DFT results

Within MACE-MPA-0 (machine-learned potential), L12 NiFe3 (-1% uniaxial strain along [001]) is found to have a mean atomic volume of 11.6 Å³ per atom.
In2GaAlP4 in P-4m2 (+0.5% biaxial strain in the (001) plane) was studied in GW (G0W0@PBE), where its calculated direct gap E_g,dir equals 1.945 eV.
indium gallium antimonide (In2GaSb3) in I-4m2, tetragonal was studied in DFT-PBEsol, where its bulk modulus equals 45 GPa.
Within PET-OMat-S (machine-learned potential), hafnium zirconium carbide (Hf7ZrC8) in C2/m, monoclinic (at 10 GPa) is found to have a mean atomic volume of 12.1 Å³ per atom.
the W-Ag compound W4Ag3 in Fmm2, orthorhombic (-4.5% uniaxial strain along [001]) was studied in r2SCAN+D3(BJ)-ATM+SOC, where its electronic density of states near the Fermi level (within about 0.2 eV) equals 0.528 states/eV per atom.
InBN2 in P-6m2 was studied in rev-vdW-DF2 (remark: without LO-TO splitting), where its maximum zone-center phonon frequency (no LO-TO splitting) equals 900 cm⁻¹.
zinc tin oxide (ZnSnO2) in P21/m, monoclinic was studied in HSE06@PBE, where its calculated direct gap E_g,dir equals 2.218 eV.
AgCuCoSn in F-43m was studied in DFT-PBEsol, where its density equals 9.903 g/cm3, its average nearest-neighbour interatomic distance equals 2.669 angstrom, its lattice constant a equals 6.163 angstrom and its Co-site bond length averaged over the 8 nearest neighbours equals 2.669 angstrom.